First-principles data

compound, space group, method, ΔE(VB1–VB2) [eV]
C8H11N3O4Zn, P-1, r2SCAN+rVV10, 0.05
Pb1 Rb2 Se4 Zn2, C2/m, r2SCAN+rVV10, 0.75
Cs1 H6 Pb1 Rh1, P3m1, r2SCAN meta-GGA, 0.88
C18H32CdN6O8, C2, r2SCAN+rVV10, 0.00
Cs2 Hg1 N2 O6, C2/m, r2SCAN meta-GGA, 0.22
Cs1 K1 O1 S2 Si1, P-1, r2SCAN+rVV10, 0.10
Ba1 Cu1 In1 S3, Cmcm, r2SCAN meta-GGA, 0.01
(NH4)2PtBr6, Fm-3m, r2SCAN+rVV10, 0.00
NaMgBr3, P-6c2, r2SCAN+rVV10, 0.00
Li2 Sc1 Te4 Y1, P2/m, r2SCAN+rVV10, 0.00
Bi2 K2 Rb2 Zn1, R-3m, r2SCAN+rVV10, 0.00
C13H10ClNO3S, P-1, r2SCAN+rVV10, 0.00
F6 I1 Tl1, R-3m, r2SCAN meta-GGA, 1.93
Cs2 Na3 O4 Tl1, P2_1/c, r2SCAN meta-GGA, 0.00
Se2 Sn1 Sr1, Pmc2_1, r2SCAN+rVV10, 0.28
Cd2 F8 Pb1, I-42m, r2SCAN meta-GGA, 0.04